Computed values

1. film of Ru on 4H-SiC(000-1): DFT-r2SCAN interface energy 1.23 J/m²
2. NiAl(110) in contact with MnP-structured NiGe(111): r2SCAN+rVV10 work of separation 2.55 J/m², work of adhesion (at most twice the metal's surface energy) 2.55 J/m², contact angle 74 degrees, spacing 1.99 Å
3. Fm-3m Tl2PtCl6(100) on P63/mmc LiO(10-12): r2SCAN+rVV10 work of separation 0.55 J/m², shortest distance across 2.28 Å, interface dipole 0.66 eV
4. SnSe2 on ZrSe3: r2SCAN+rVV10 binding energy 14.25 meV/Å², spacing 3.527 Å, interface dipole 0.069 eV